Task: estimate the PBEsol (partly with r2SCAN force constants) + T-matrix and Boltzmann transport result for a tin dopant on a gallium site (Sn_Ga) in ZnInGaO4 (R3m) (ordered structure, charge state +1, phonon-carrier scattering neglected, defect concentration 1×10²⁰ cm⁻³, directionally averaged) (remark: the same calculation in r2SCAN missed its lab check on dopants that give free carriers; the defect's scattering is probably a little low; the real, disordered material conducts heat much less well).
Answer: lattice thermal conductivity at room temperature with defect scattering from force-constant changes only 22.6 W m⁻¹ K⁻¹

Task: estimate the HSE06 (partly with r2SCAN force constants) + T-matrix and Boltzmann transport result for a carbon dopant on an oxygen site (C_O) in alpha-Al2O3 (R-3c) (defects of charge -2 at 1×10²⁰ cm⁻³, no scattering by free electrons or holes, mean over crystal directions) (remark: the same calculation in r2SCAN missed its lab check on dopants that give free carriers; the defect's scattering is probably a little low; the change in the bonds probably reaches beyond the atoms calculated).
Answer: lattice thermal conductivity at room temperature with defect scattering from force-constant changes only 32.2 W m⁻¹ K⁻¹

Q: What does r2SCAN + T-matrix and Boltzmann transport give for a germanium dopant on a carbon site (Ge_C) in 3C-SiC (F-43m) (neutral, defect concentration 1 × 10²⁰ cm⁻³) (remark: this method missed its lab check; may not be converged in the phonon mesh)?
A: The lattice contribution to thermal conductivity at room temperature including boundary scattering with Lb = 20 nm is 29.1 W m⁻¹ K⁻¹, the lattice contribution to thermal conductivity at room temperature including boundary scattering with Lb = 100 nm is 62.0 W m⁻¹ K⁻¹ and the lattice contribution to thermal conductivity at room temperature including boundary scattering with Lb = 1000 nm is 103 W m⁻¹ K⁻¹.

Q: What does HSE06 (partly with r2SCAN force constants) + T-matrix and Boltzmann transport give for a ruthenium dopant on an aluminum site (Ru_Al) in wurtzite AlN (q = +1, without phonon-carrier scattering, orientational average) (remark: the same calculation in r2SCAN missed its lab check on dopants that give free carriers; the defect's scattering is probably a little low; from a small supercell, whose images affect the defect strongly)?
A: The phonon thermal conductivity at room temperature and a defect density of 1 × 10¹⁷ cm⁻³ is 338 W m⁻¹ K⁻¹, the lattice thermal conductivity (LTC) with 1 × 10^18 defects/cm^3 at room temperature is 324 W m⁻¹ K⁻¹, the phononic thermal conductivity at room temperature with 1 × 10¹⁹ defects per cubic centimetre is 260 W m⁻¹ K⁻¹, the κ_latt(300 K) at a defect concentration of 1×10²⁰ cm⁻³ is 131 W m⁻¹ K⁻¹ and the lattice thermal conductivity κL (300 K, 1e21 defects/cm³) is 39.8 W m⁻¹ K⁻¹.

Task: estimate the HSE06 (partly with r2SCAN force constants) + T-matrix and Boltzmann transport result for interstitial V in diamond cubic Si (Fd-3m) (charge +2, 3 unpaired electrons, no free-carrier scattering) (remark: the same calculation in r2SCAN missed its lab check on dopants that give free carriers; leaves out scattering by the defect's spin or reorientation).
Answer: phonon thermal conductivity at room temperature and a defect density of 1 × 10¹⁷ cm⁻³ 174 W m⁻¹ K⁻¹, lattice thermal conductivity (LTC) with 1 × 10^18 defects/cm^3 at room temperature 172 W m⁻¹ K⁻¹, phononic thermal conductivity at room temperature with 1 × 10¹⁹ defects per cubic centimetre 158 W m⁻¹ K⁻¹, κ_latt(300 K) at a defect concentration of 1×10²⁰ cm⁻³ 101 W m⁻¹ K⁻¹ and lattice thermal conductivity κL (300 K, 1e21 defects/cm³) 40.7 W m⁻¹ K⁻¹

Q: What does HSE06 (partly with r2SCAN force constants) + T-matrix and Boltzmann transport give for a magnesium dopant on a gallium site (Mg_Ga) in 3C-GaP (q = -1, n_def = 1 × 10²⁰ cm⁻³, no scattering by free carriers) (remark: the same calculation in r2SCAN missed its lab check on dopants that give free carriers; the defect's scattering is probably a little low)?
A: The lattice contribution to thermal conductivity at room temperature including boundary scattering with Lb = 20 nm is 7.32 W m⁻¹ K⁻¹, the lattice contribution to thermal conductivity at room temperature including boundary scattering with Lb = 100 nm is 17.3 W m⁻¹ K⁻¹ and the lattice contribution to thermal conductivity at room temperature including boundary scattering with Lb = 1000 nm is 37.1 W m⁻¹ K⁻¹.

Task: estimate the HSE06 (partly with r2SCAN force constants) + T-matrix and Boltzmann transport result for substitutional hydrogen (H_C) in C (Fd-3m) (q = -1, spin moment 2 μB, H relaxed off-site, defect density 1e20 cm⁻³, without phonon-carrier scattering) (remark: the same calculation in r2SCAN missed its lab check on dopants that give free carriers; leaves out scattering by the defect's spin or reorientation; from a small supercell, whose images affect the defect strongly).
Answer: lattice contribution to thermal conductivity at room temperature including boundary scattering with Lb = 20 nm 64.5 W m⁻¹ K⁻¹, lattice contribution to thermal conductivity at room temperature including boundary scattering with Lb = 100 nm 179 W m⁻¹ K⁻¹ and lattice contribution to thermal conductivity at room temperature including boundary scattering with Lb = 1000 nm 408 W m⁻¹ K⁻¹

Q: What does HSE06 (partly with r2SCAN force constants) + T-matrix and Boltzmann transport give for an iron dopant on a gallium site (Fe_Ga) in wurtzite GaN (1 × 10^20 defects per cm^3, each with charge +1 and 4 unpaired electrons, no scattering by free carriers, mean over crystal directions) (remark: the same calculation in r2SCAN missed its lab check on dopants that give free carriers; the defect's scattering is probably a little low; leaves out scattering by the defect's spin or reorientation; from a small supercell, whose images affect the defect strongly)?
A: The lattice thermal conductivity at room temperature with defect scattering from force-constant changes only is 155 W m⁻¹ K⁻¹.

Q: What does HSE06 (partly with r2SCAN force constants) + T-matrix and Boltzmann transport give for nitrogen vacancies in c-BN (q = +3, n_def = 1 × 10²⁰ cm⁻³, no scattering by free carriers) (remark: the same calculation in r2SCAN missed its lab check on dopants that give free carriers; the defect's scattering is probably a little low; a lower structure may have been missed; this charge state may not be the stable one)?
A: The lattice contribution to thermal conductivity at room temperature including boundary scattering with Lb = 20 nm is 45.7 W m⁻¹ K⁻¹, the lattice contribution to thermal conductivity at room temperature including boundary scattering with Lb = 100 nm is 92.8 W m⁻¹ K⁻¹ and the lattice contribution to thermal conductivity at room temperature including boundary scattering with Lb = 1000 nm is 163 W m⁻¹ K⁻¹.

Q: What does HSE06 (partly with r2SCAN force constants) + T-matrix and Boltzmann transport give for In on Ge's site in diamond-cubic Ge (Fd-3m) (charge -1, no free-carrier scattering) (remark: the same calculation in r2SCAN missed its lab check on dopants that give free carriers)?
A: The phonon thermal conductivity at room temperature and a defect density of 1 × 10¹⁷ cm⁻³ is 66.4 W m⁻¹ K⁻¹, the lattice thermal conductivity (LTC) with 1 × 10^18 defects/cm^3 at room temperature is 65.9 W m⁻¹ K⁻¹, the phononic thermal conductivity at room temperature with 1 × 10¹⁹ defects per cubic centimetre is 61.9 W m⁻¹ K⁻¹, the κ_latt(300 K) at a defect concentration of 1×10²⁰ cm⁻³ is 47.7 W m⁻¹ K⁻¹ and the lattice thermal conductivity κL (300 K, 1e21 defects/cm³) is 26.1 W m⁻¹ K⁻¹.

Q: What does PBEsol (partly with r2SCAN force constants) + T-matrix and Boltzmann transport give for a hafnium dopant on a silicon site (Hf_Si) in zinc-blende Ge0.5Si0.5 (F-43m) (ordered structure, neutral charge state, defect concentration 1×10²⁰ cm⁻³) (remark: the same calculation in r2SCAN missed its lab check; from a small supercell, whose images affect the defect strongly; the real, disordered material conducts heat much less well)?
A: The κL (300 K, defect mass perturbation only) is 41.7 W m⁻¹ K⁻¹ and the lattice thermal conductivity at room temperature with defect scattering from force-constant changes only is 34.1 W m⁻¹ K⁻¹.

Task: estimate the PBEsol (partly with r2SCAN force constants) + T-matrix and Boltzmann transport result for a carbon dopant on an arsenic site (C_As) in zinc-blende GaAs (q = -1, n_def = 1 × 10²⁰ cm⁻³, no scattering by free carriers) (remark: the same calculation in r2SCAN missed its lab check on dopants that give free carriers; the defect's scattering is probably a little low).
Answer: lattice contribution to thermal conductivity at room temperature including boundary scattering with Lb = 20 nm 4.87 W m⁻¹ K⁻¹, lattice contribution to thermal conductivity at room temperature including boundary scattering with Lb = 100 nm 9.83 W m⁻¹ K⁻¹ and lattice contribution to thermal conductivity at room temperature including boundary scattering with Lb = 1000 nm 18.4 W m⁻¹ K⁻¹

Q: What does HSE06 (partly with r2SCAN force constants) + T-matrix and Boltzmann transport give for a carbon dopant on a silicon site (C_Si) in β-Si3N4 (neutral defect, directionally averaged) (remark: the same calculation in r2SCAN missed its lab check; this method makes the pure crystal's conductivity far too high)?
A: The phonon thermal conductivity at room temperature and a defect density of 1 × 10¹⁷ cm⁻³ is 204 W m⁻¹ K⁻¹, the lattice thermal conductivity (LTC) with 1 × 10^18 defects/cm^3 at room temperature is 203 W m⁻¹ K⁻¹, the phononic thermal conductivity at room temperature with 1 × 10¹⁹ defects per cubic centimetre is 197 W m⁻¹ K⁻¹, the κ_latt(300 K) at a defect concentration of 1×10²⁰ cm⁻³ is 156 W m⁻¹ K⁻¹ and the lattice thermal conductivity κL (300 K, 1e21 defects/cm³) is 79.6 W m⁻¹ K⁻¹.

Q: What does r2SCAN + T-matrix and Boltzmann transport give for an antimony dopant on a boron site (Sb_B) in cubic BAs (q = +2, n_def = 1 × 10²⁰ cm⁻³, no scattering by free carriers) (remark: this method missed its lab check on dopants that give free carriers)?
A: The lattice contribution to thermal conductivity at room temperature including boundary scattering with Lb = 20 nm is 18.1 W m⁻¹ K⁻¹, the lattice contribution to thermal conductivity at room temperature including boundary scattering with Lb = 100 nm is 46.4 W m⁻¹ K⁻¹ and the lattice contribution to thermal conductivity at room temperature including boundary scattering with Lb = 1000 nm is 86.5 W m⁻¹ K⁻¹.

Task: estimate the r2SCAN + T-matrix and Boltzmann transport result for a carbon dopant on a hafnium site (C_Hf) in monoclinic HfO2 (P2_1/c) (neutral, C relaxed off the site, like an interstitial beside a vacancy, 1e20 defects/cm³, axes a < b < c) (remark: this method missed its lab check; the host's anharmonic force constants fit less well than usual).
Answer: κL along a at room temperature 9.59 W m⁻¹ K⁻¹, κph (∥ b, T = 300 K) 10.3 W m⁻¹ K⁻¹ and lattice thermal conductivity perpendicular to the ab plane at room temperature 8.37 W m⁻¹ K⁻¹

Task: estimate the r2SCAN + T-matrix and Boltzmann transport result for a tantalum dopant on a gallium site (Ta_Ga) in corundum-type Ga2O3 (defects of charge +2 at 1×10²⁰ cm⁻³, no scattering by free electrons or holes, mean over crystal directions) (remark: this method missed its lab check on dopants that give free carriers; the defect's scattering is probably a little low).
Answer: lattice contribution to thermal conductivity at room temperature including boundary scattering with Lb = 20 nm 5.19 W m⁻¹ K⁻¹, lattice contribution to thermal conductivity at room temperature including boundary scattering with Lb = 100 nm 7.56 W m⁻¹ K⁻¹ and lattice contribution to thermal conductivity at room temperature including boundary scattering with Lb = 1000 nm 10.9 W m⁻¹ K⁻¹